Simulation summary

* Cr1 Ge1 O6 W1 (P4$_2$nm), (110)-oriented surface, top layer O (out of 3 O), then 2 O (out of 3 O) and Cr$_2$Ge$_2$W$_2$O$_6$: r2SCAN+U calculated surface band gap 1.01 eV
* Y3BiO3 (C2/m), (001) surface, ending in Y over O: r²SCAN calculated surface band gap 0.25 eV
* La7 Mo7 O30 (R$\bar{3}$), (11$\bar{2}$0)-oriented surface, top layer O, then O and La: r2SCAN+U calculated surface band gap 1.07 eV
* Cs1 Sb1 Se2 (P2$_1$/c), (010)-oriented surface, top layer half a layer of Se, then Sb, Se, Cs, Cs, Se, Sb, 2 Se and Sb: r2SCAN+rVV10 calculated surface band gap 1.41 eV
* I1 S1 Sm1 (R$\bar{3}$m), (0001)-oriented surface, top layer I, then Sm: r2SCAN+rVV10 (remark: 4f levels left out) calculated surface band gap 2.68 eV
* hexagonal Li3P (P63/mmc), (10-10) surface, ending in half a plane of Li over Li2P: r²SCAN calculated surface band gap 1.10 eV
* Mg3 Nb2 O8 (C2/m), (110)-oriented surface, top layer half a layer of Mg, then O, O, Mg and Nb: r²SCAN calculated surface band gap 4.07 eV
* Ag1 B1 Hg2 S4 (Pmn2$_1$), (010)-oriented surface, top layer 2 S, then 2 Hg: r²SCAN calculated surface band gap 0.99 eV
* AgZn2GaSe4 (I-42m), (001) surface, ending in half a plane of Zn over 2 Se: r²SCAN calculated surface band gap 1.27 eV
* C2 Mn1 O6 Sr1 (R$\bar{3}$), (10$\bar{1}$4)-oriented surface, top layer O, then O and SrMnC$_2$O$_2$: r2SCAN+U calculated surface band gap 4.29 eV
* BiCuSF2 (Cmcm), (001) surface, ending in half a plane of Cu over F: r²SCAN calculated surface band gap 1.46 eV
* Gd2 Ge1 O5 (P2$_1$/c), (10$\bar{1}$)-oriented surface, top layer O, then O and O: r²SCAN calculated surface band gap 4.34 eV